Calculated properties

Sc6Os6Ge3SiB2 (space group P-6), (11-22) surface / r²SCAN / surface energy: 2.16 J/m2
Nb4O3N (space group Pm-3m) / r²SCAN / formation energy: -1.33 eV/atom
monoclinic At6Li3Lu (space group C2/m, No. 12) / r²SCAN+rVV10 / density: 6.80 g/cm³ / energy above competing phases: 21 meV/atom
monoclinic Al6Ga5Nb3O24Zn (space group Cm, No. 8), (010) facet / r²SCAN / surface energy: 1.77 J/m2
BC2P (space group I-42d), (001) surface / r²SCAN / surface energy: 3.00 J/m2
rhombohedral Ba4O3 (space group R-3m, No. 166) / r²SCAN+rVV10 / formation energy: -2.38 eV/atom
orthorhombic zirconium orthogermanate (ZrGeO4) (space group Cmmm, No. 65) / HSE06 / theoretical least direct gap: 3.07 eV
hexagonal CN2Re3W4 (space group P-6m2, No. 187), gap: HSE06, wavelength: 365, period: 100, width: 27, height: 150 / r²SCAN, with independent particles / film's refractive index n at 365 nm: 4.00 / film's extinction coefficient k at 365 nm: 2.53
trigonal AsCaLiMgTe (space group P3m1, No. 156) / r²SCAN / net magnetic moment: 0.00 μB/atom
monoclinic AlFeK2Mn4O12 (space group C2/m, No. 12), (11-4) facet / r²SCAN+U (remark: may be polar) / surface energy: 1.13 J/m2
monoclinic C5HfTa5 (space group C2/m, No. 12) / r²SCAN / spread of the superconducting gap over the Fermi surface in r2SCAN: 64 % / coherence length without defects in r2SCAN: 490 nm / London penetration depth without defects in r2SCAN: 61 nm / product of λ and the phonons' mean square energy in r2SCAN: 802 meV² / logarithmic mean energy of the phonons that couple in r2SCAN: 24.3 meV / depairing current density without defects: 6 MA/cm²
rhombohedral Cs3Ge3Hf3O16Sb (space group R3m, No. 160) / r²SCANh / theoretical band gap: 5.23 eV